Simulation summary

diamond-cubic Ge (space group Fd-3m) by DFT (PBE) => Vickers hardness HV from an empirical formula 6.520 GPa, polycrystalline longitudinal sound velocity 4.834 km s⁻¹, shear sound speed (polycrystalline) 2.941 km s⁻¹, elastic Debye temperature θD 334.6 K [lab value: microindentation hardness = 800 kgf/mm² (single crystal), longitudinal speed of sound = 5.5 km/s (single crystal), transverse speed of sound = 3.18 km/s (298 K, quasi-isotropic), Debye temperature = 360 K (diamond, mean value)]
zinc-blende GaP (space group F-43m) by GFN1-xTB (tight binding) => Vickers hardness HV from an empirical formula 6.000 GPa, polycrystalline longitudinal sound velocity 5.719 km s⁻¹, shear sound speed (polycrystalline) 3.272 km s⁻¹, elastic Debye temperature θD 383.2 K [lab value: Knoop hardness = 9.45 GPa (25 g load, varies by ±1550 MPa with indenter orientation), longitudinal speed of sound = 6.32 km/s (298 K), transverse speed of sound = 3.75 km/s, Debye temperature = 456 K (zincblende)]